Computed values

Q: What does HSE06 hybrid DFT give for gadolinium titanate [No. 12]?
A: The largest on-site spin moment is 6.841 μB.
As measured, Gd2Ti2O7 (pyrochlore, Fd-3m) has an ordered moment of 1.9 μB (for Gd, 0.25 K, less ordered Gd sublattice (1/4 of sites), 4-k model, neutron diffraction).